Computed values

Calculations on Br1 Ge1 I1 (Pmmn) with r2SCAN+D4 yield a calculated energy band gap of 1.51 eV.
With r²SCAN, we obtain for Au1 Cs2 (I4/mmm) a r2SCAN resistivity of a square wire of width 8 nm at 300 K of 80.8 micro-ohm cm.
With GGA-PBE, we obtain for K2Au (I4/mmm) (wavelength: 633, thickness: 10) a colour coordinate b* of -2, a chroma √(a*² + b*²) of 26, a total solar absorptance of a smooth, flat surface of 59 %, a T_vis (10 nm film) of 85 % and a hyperbolic bandwidth of 0.00 eV.
Calculations on Li2ThI6 (P-31m) with r2SCAN+rVV10 yield a V/N of 36.5 A^3/atom.